Computed values

CHGNet 0.3.0 (machine-learned potential) gives GdAuIn (P-62m) (+1.5% shear strain between [11-20] and [0001]) an E_strain of 0.239 meV per atom and a shearing stress (τ) of 0.218 GPa.